Computed values

* short-circuited W(110)/HfO2(001)/W(110) capacitor with a polar Pca2_1 film, 8 cation planes thick, bcc W strained to fit the film, abrupt single-domain model, polarization counted from cubic fluorite, with 1/2 O added and 1/2 H added for each outermost cation at its top interface, polarized away from the top interface: r2SCAN+rVV10 (remark: not checked against measurements; includes any change in the interface's reconstruction) hydroxylation energy of the stoichiometric interface relative to O2 and H2 at 0 K, uncorrected -4.72 eV per OH added